First-principles data

| formula | space group | system | method | remark | result |
|---|---|---|---|---|---|
| Mg4Ag5Bi | #123 | (110) face, slab thickness = 4.8 Å | HISS | - | calculated band-gap energy 0.0 eV |
| MnRuFeAl | R3m | neutral Mn vacancy, 32-atom cell, from the pure elements | DFT-r2SCAN | doubtful: it includes the strain energy of another functional's geometry | E_f 2.1 eV |